Simulation summary

| Compound | Case | Functional | Remark | Result |
|---|---|---|---|---|
| the gas-phase reaction SiCl3(CH2CH2CH3) + Si(NH2)4 → Si(NH2)3(NHSiCl2(CH2CH2CH3)) + HCl | second reactant: a molecular model of an amino group; surface modeled: silicon nitride | ωB97M-V//ωB97X-D3(BJ) | - | Eckart tunneling factor at the highest transition state (100 °C) 1; Eckart tunneling factor at the highest transition state (200 °C) 1; Eckart tunneling factor at the highest transition state (300 °C) 1; Eckart tunneling factor at the highest transition state (400 °C) 1 |
| gas-phase oxidative addition Ir(EtCp) + NH3 → IrH(EtCp)(NH2) | - | ωB97M-V//ωB97X-D3(BJ) | - | Eckart tunneling factor at the highest transition state (100 °C, triplet path) 1; Eckart tunneling factor at the highest transition state (200 °C, triplet path) 1; Eckart tunneling factor at the highest transition state (300 °C, triplet path) 1; Eckart tunneling factor at the highest transition state (400 °C, triplet path) 1 |
| gas-phase oxidative addition of SiH4 to Ni(PF3)3 to form NiH(SiH3)(PF3)3 | - | ωB97M-V//ωB97X-D3(BJ) | - | Eckart tunneling factor at the highest transition state (100 °C, triplet path) 1; Eckart tunneling factor at the highest transition state (200 °C, triplet path) 1; Eckart tunneling factor at the highest transition state (300 °C, triplet path) 1; Eckart tunneling factor at the highest transition state (400 °C, triplet path) 1 |
| the gas-phase reaction Hf(CH3)2Cp2 + SiF(OH)(OSiH3)2 → Hf(OSiF(OSiH3)2)(CH3)Cp2 + CH4 | second reactant: a molecular model of a silanol beside a fluoride; surface modeled: silica | ωB97M-V//ωB97X-D3(BJ) | - | Eckart tunneling factor at the highest transition state (100 °C) 1.1; Eckart tunneling factor at the highest transition state (200 °C) 1; Eckart tunneling factor at the highest transition state (300 °C) 1; Eckart tunneling factor at the highest transition state (400 °C) 1 |
| the gas-phase reaction CoCp(CO) + Si(CH3)(OSiH3)3 → Co(Si(OSiH3)3)(CH3)Cp(CO) | second reactant: a molecular model of a methyl; surface modeled: a low-k organosilicate | ωB97M-V//ωB97X-D3(BJ) | another of the model's groups binds in the highest saddle, which may lie too low | Eckart tunneling factor at the highest transition state (100 °C, singlet path) 1; Eckart tunneling factor at the highest transition state (200 °C, singlet path) 1; Eckart tunneling factor at the highest transition state (300 °C, singlet path) 1; Eckart tunneling factor at the highest transition state (400 °C, singlet path) 1 |
| gas-phase protolysis Ir(MeCp)(chd) + N2H4 → Ir(NH2NH)(chd) + MeCpH | MeCpH: 1-methylcyclopentadiene, chd: 1,3-cyclohexadiene | ωB97M-V//ωB97X-D3(BJ) | - | Eckart tunneling factor at the highest transition state (100 °C) 1; Eckart tunneling factor at the highest transition state (200 °C) 1; Eckart tunneling factor at the highest transition state (300 °C) 1; Eckart tunneling factor at the highest transition state (400 °C) 1 |
| SiF3 + SiH3F abstraction channel of the gas-phase SiF4 + SiH3 reaction | - | ωB97M-V//ωB97X-D3(BJ) | - | Eckart tunneling factor at the highest transition state (100 °C) 1; Eckart tunneling factor at the highest transition state (200 °C) 1; Eckart tunneling factor at the highest transition state (300 °C) 1; Eckart tunneling factor at the highest transition state (400 °C) 1 |
| the gas-phase oxidative addition MoCl4 + CH3OH → MoH(CH3O)Cl4 | - | ωB97M-V//ωB97X-D3(BJ) | - | Eckart tunneling factor at the highest transition state (100 °C, singlet path) 2.3; Eckart tunneling factor at the highest transition state (200 °C, singlet path) 1.7; Eckart tunneling factor at the highest transition state (300 °C, singlet path) 1.4; Eckart tunneling factor at the highest transition state (400 °C, singlet path) 1.3 |
| SiH2Cl2 oxidative addition at the iridium center of Ir(acac)(CO)2 yielding IrH(SiHCl2)(acac)(CO)2 in the gas phase | acac: acetylacetonate | ωB97M-V//ωB97X-D3(BJ) | - | Eckart tunneling factor at the highest transition state (100 °C) 1; Eckart tunneling factor at the highest transition state (200 °C) 1; Eckart tunneling factor at the highest transition state (300 °C) 1; Eckart tunneling factor at the highest transition state (400 °C) 1 |
| gas-phase reaction Ru(C2H5)Cp(CO)2 + SiH(OSiH3)3 → Ru(Si(OSiH3)3)Cp(CO)2 + C2H6 | second reactant: a molecular model of a hydride; surface modeled: silica | ωB97M-V//ωB97X-D3(BJ) | - | Eckart tunneling factor at the highest transition state (100 °C) 1.4; Eckart tunneling factor at the highest transition state (200 °C) 1.2; Eckart tunneling factor at the highest transition state (300 °C) 1.2; Eckart tunneling factor at the highest transition state (400 °C) 1.1 |
| SiHCl2 + SiH3Cl abstraction channel of the gas-phase SiHCl3 + SiH3 reaction | - | ωB97M-V//ωB97X-D3(BJ) | - | Eckart tunneling factor at the highest transition state (100 °C) 1; Eckart tunneling factor at the highest transition state (200 °C) 1; Eckart tunneling factor at the highest transition state (300 °C) 1; Eckart tunneling factor at the highest transition state (400 °C) 1 |
| reaction of WO2Cl2 with HCOOH to form WO2(HCOO)Cl and HCl in the gas phase | - | ωB97M-V//ωB97X-D3(BJ) | - | Eckart tunneling factor at the highest transition state (100 °C) 1; Eckart tunneling factor at the highest transition state (200 °C) 1; Eckart tunneling factor at the highest transition state (300 °C) 1; Eckart tunneling factor at the highest transition state (400 °C) 1 |
| the gas-phase reaction HN(CH3)2 + Si(CH3)(OSiH3)3 → CH4 + Si(OSiH3)3(N(CH3)2) | second reactant: a molecular model of a methyl; surface modeled: a low-k organosilicate | ωB97M-V//ωB97X-D3(BJ) | - | Eckart tunneling factor at the highest transition state (100 °C) 2.2; Eckart tunneling factor at the highest transition state (200 °C) 1.6; Eckart tunneling factor at the highest transition state (300 °C) 1.3; Eckart tunneling factor at the highest transition state (400 °C) 1.2 |
| exchange reaction GeCl4(g) + Al(CH3)3(g) → GeCl3CH3(g) + Al(CH3)2Cl(g) | - | ωB97M-V//ωB97X-D3(BJ) | - | Eckart tunneling factor at the highest transition state (100 °C) 1; Eckart tunneling factor at the highest transition state (200 °C) 1; Eckart tunneling factor at the highest transition state (300 °C) 1; Eckart tunneling factor at the highest transition state (400 °C) 1 |
| gas-phase reaction Hf(CH3CH(CH3)O)4 + SiH3OH → Hf(CH3CH(CH3)O)3(OSiH3) + CH3CH(CH3)OH | second reactant: a molecular model of a lone silanol, in its smallest model; surface modeled: silica | ωB97M-V//ωB97X-D3(BJ) | - | Eckart tunneling factor at the highest transition state (100 °C) 1; Eckart tunneling factor at the highest transition state (200 °C) 1; Eckart tunneling factor at the highest transition state (300 °C) 1; Eckart tunneling factor at the highest transition state (400 °C) 1 |
| NbBr4 + CH3Br abstraction channel of the gas-phase NbBr5 + CH3 reaction | - | ωB97M-V//ωB97X-D3(BJ) | - | Eckart tunneling factor at the highest transition state (100 °C) 1.1; Eckart tunneling factor at the highest transition state (200 °C) 1; Eckart tunneling factor at the highest transition state (300 °C) 1; Eckart tunneling factor at the highest transition state (400 °C) 1 |